Calculated properties

| Crystal | System | Functional | Remark | Result |
|---|---|---|---|---|
| silicon (amorphous, hydrogenated, 10 at.% H, cell formula H₁₂Si₁₀₈) | reaction Si-H + HF → Si-F + H2 of one molecule with one Si-H bond, at one 1.49 Å bond picked for a low transition state, with the attacked Si bonded to H at 1.49, H at 1.49, Si at 2.30 and Si at 2.30 Å, and the leaving H to Si at 1.49 Å, the 1st of 2 such | rev-vdW-DF2 on r²SCAN+rVV10 geometries | barely checked against measurements; a learned potential made the glass; other bonds change too; some cells of the glass have a lower form; probably about 0.2 eV too low, to judge by coupled cluster on molecules; the highest of 2 saddles | TS energy (relative to the isolated molecule and bare glass) 0.94 eV |
| gas-phase ion-pair formation e⁻ + WCl5(PMe3) → WCl4(PMe3)⁺ + Cl⁻ + e⁻ | - | ωB97M-V//ωB97X-D3(BJ) | not checked against measurements | 0 K thermochemical threshold energy 6.49 eV |
| amorphous Ta₂O₅ (4.7 OH per nm²) with Ru(EtCp)2 chemisorbed at a surface O-H site as O-Ru(EtCp)* after loss of one ethylcyclopentadiene molecule | reaction Ru(EtCp)* + H2 → RuH* + EtCpH, lateral cell area: 1.27 nm² | HSE06-D3(BJ)//r²SCAN+rVV10 | not checked against measurements; a lower path may exist; one patch of a glass that a learned potential made; the saddle covers only part of the step; the slab has a lower form | ΔETS (vs. separated reactants) 0.97 eV |
| gas-phase dissociation AlMe(NMe2)2 → Al(NMe2)2 + CH3 | - | r²SCAN-D4//ωB97X-D3(BJ) | not checked against measurements | bond dissociation energy (BDE) at 0 K 3.30 eV |
| (111) face of bare silver | ordered monolayer of the thiol C12H10S (R-SH → RS* + ½ H2, R = biphenyl-4-yl), 2-molecule cell, 3.97 molecules/nm² | optB88-vdW on rev-vdW-DF2 geometries | this kind of calculation missed its lab check; without the metal adatoms that real thiolates bind; such changes were mostly too negative; noisy by about 0.05 eV | WF shift vs. uncoated substrate -0.58 eV |
| gas-phase reaction Al(dmap)Cl2 → AlHCl2 + CH3N(CH3)CH2C(CH3)O | dmap: 1-dimethylamino-2-propoxide | RPBE//PBE0-D3(BJ) | not checked against measurements | reaction enthalpy ΔrH at T = 298 K 230.8 kJ mol⁻¹ |
| Si(OMe)4 adsorbed on α-cristobalite SiO2(101) with 4.9 single silanols per nm² | molecular adsorption, coverage 0.61 nm⁻² | r²SCAN+rVV10 | - | deformation energy of the substrate 0.23 eV; energy cost of distorting the adsorbate from its free geometry to its adsorbed geometry 0.15 eV; interaction energy of the deformed adsorbate and surface -1.40 eV; nonlocal dispersion contribution to the adsorption energy -0.42 eV |
| C vacancy in a stack of amorphous HfO2 between Ti3AlC(001) electrodes | 2.0 angstrom beneath interface no. 1 within the electrode, bonding partners 6 Ti, 7.2×10¹³ per square centimetre | LAK | one site in one model; far spins add noise; not checked against measurements | formation energy at the electrode's Fermi level (against graphite) 2.15 eV |